Crystal  Space group  System  Method  Result
Ag3Mg2Ca  P4/mmm, #123  -  HSE06  density of states within about 0.2 eV of the Fermi level 0.317 states/eV per atom; shear modulus (Hill average) 21.77 GPa; Young's modulus (Hill average) 57.21 GPa; elastic constant C11 64.52 GPa; elastic constant C12 42.21 GPa; elastic constant C13 44.28 GPa
Cu6YSb  P4/mmm, #123  -  optPBE-vdW  density of states within about 0.2 eV of the Fermi level 0.509 states/eV per atom
ZnRh2Ba2  R-3m, #166  under biaxial strain of -2.4% in the (0001) plane  TASK  density of states within about 0.2 eV of the Fermi level 0.886 states/eV per atom
Al5Cu  P-1, #2  -  v2-sregTM  density of states within about 0.2 eV of the Fermi level 0.344 states/eV per atom